r²SCAN gives Pd substituting for Ag (site 1 of 2) in Ba2Ag (P31m) (1 in 9) a lattice constant a of 9.110 Å, a lattice constant c of 5.214 Å, a mean distance from the doped site to its 9 nearest neighbours of 3.503 Å and a change in volume per atom of -1.679 %.

GGA-PBEsol gives a Re_{Ru} center in B2 RuAl (on 1 of 16 sublattice sites) a density of states within about 0.4 eV of the Fermi level of 0.724 states/eV per atom.

r2SCAN+SOC predicts that I substituting for S (next to 2 Mo and 1 Ta) in a sheet of TaMoS2Se2 (1 in 12) (remark: doubtful: it includes the strain energy of another functional's geometry) has a substitution energy of 0.46 eV.

GGA-PBEsol predicts that MgCu6Zn6 (P6/mmm) (remark: doubtful) has a density of states within about 0.4 eV of the Fermi level of 0.298 states/eV per atom.

r2SCAN+rVV10 predicts that a W_{Cr} center in Ti2CrPt9 (P4/mmm) (on 1 of 4 sublattice sites) (remark: doubtful) has a net spin moment of the cell of 11.59 μB.

HSE06+D3(BJ) predicts that ScHfTe4 (P2/m) has a density of states within about 0.4 eV of the Fermi level of 0.292 states/eV per atom.

r²SCAN gives a neutral V_{F} center (site 3 of 3) in Ruddlesden-Popper K3Cu2F7 (24 atoms per supercell) a density of states within about 0.4 eV of the Fermi level of 0.163 states/eV per atom, a spin polarisation near the Fermi level of -99.07 %, a net spin moment of the cell of 3 μB and a largest spin moment on one atom of 0.653 μB.

WC predicts that SrCaIrPtSn4 (Amm2) has a density of states within about 0.4 eV of the Fermi level of 0.395 states/eV per atom.

DFT-LDA gives a Mg_{Ga} center (site 2 of 7) in Ga7AlN8 (P3m1) (with 14.3% magnesium) (remark: doubtful: the moment doesn't fit the electron count, so bands are partly filled on this k-mesh) a net spin moment of the cell of 0.765 μB and a largest spin moment on one atom of 0.270 μB.

MS-PBEl gives the (11-20) surface of GaAl3As3Sb (P3m1) (8.2 Å film) an ionization potential of 5.26 eV.

r2SCAN+D3(BJ) gives 2H-NbS2 (P63/mmc) a density of states within about 0.4 eV of the Fermi level of 0.706 states/eV per atom.

DFT-LDA predicts that Cr2Ru4BeSn (P4/mmm) (remark: doubtful) has a volume of 12.8 Å³ per atom.